amorphous InGaZnO₄ (a-InGaZnO₄), Zn atom (bonded to 4 O at 1.93 to 2.03 Å) (the lower in coupling of 2 such), pristine, quenched model 8 / r²SCAN (remark: such values missed their lab check; a learned potential made the glass) / quadrupole coupling C_Q of ⁶⁷Zn: -14.0 MHz / field-gradient asymmetry η: 0.76